At the LAK with a full core hole on r2SCAN geometries level, a hydroxyl's O at interstitial H (charge +1) in a-InGaZnO4 (low density, 4.75 g/cc) (remark: such values missed their lab check; a learned potential made the glass; some sites include a lasting rearrangement of the glass) shows an onset energy E_onset of the O K absorption edge at 0.25 Mb (average of 16 site values, 1 eV broadening, calibrated against the measured ZnO peak) of 533.13 eV, a minimum O K-edge absorption onset over 16 sites (cross-section threshold 0.25 Mb, 1 eV broadening, calibrated to the measured ZnO peak) of 532.19 eV, a 16-site maximum of the O K-shell photoabsorption threshold Eth (0.25 Mb crossing, 1 eV smearing, calibrated to the experimental ZnO peak position) of 534.00 eV, a site-to-site variation in the oxygen K-edge onset (1σ, 16 sites) of 0.46 eV, a site-averaged O K-edge XANES onset energy (3 sites with 2 In nearest neighbors, 0.25 Mb cross-section criterion, 1 eV broadening, energy scale aligned with the measured ZnO peak) of 532.66 eV and an onset energy of oxygen K-shell absorption (0.25 Mb crossing, 1 eV spectral broadening, calibrated with the measured ZnO peak, average of the 3 atoms with bonds to 2 In and 1 Zn) of 532.99 eV.